Compound  System  Theory  Remark  ¹⁷O quadrupolar coupling constant C_Q [MHz]
amorphous InGaZnO4 (cooled at 270 K/ps)  O atom (bonded to 1 Ga and 3 Zn at 1.83 to 2.08 Å), defect-free, quenched sample 3  r2SCAN with semicore states  such values missed their lab check; a learned potential made the glass  -1.75